Simulation summary

We ran WC on Ta3Nb3Pb2 (R32) and found that its electronic density of states near the Fermi level (within about 0.2 eV) is 1.136 states/eV per atom.
When monoclinic HfTi2NbN4 (P2/m) (at 4 GPa) is calculated with PW91, the electronic density of states near the Fermi level (within about 0.2 eV) is 0.426 states/eV per atom.
We ran DFT-PBE on cubic MgPt (P2_13) (-1.5% biaxial strain in the (001) plane) and found that its electronic density of states near the Fermi level (within about 0.2 eV) is 0.399 states/eV per atom, its energy difference ΔE with respect to the unstrained lattice is 3.491 meV/atom and its average in-plane stress (σxx + σyy)/2 (tensile > 0) is -2.327 GPa.
We ran DFT-PBE on CuO (F-43m) (at 1 GPa) and found that its electronic density of states near the Fermi level (within about 0.2 eV) is 1.088 states/eV per atom and its mean magnitude of the group velocity on the Fermi surface is 2.950 10⁵ m/s.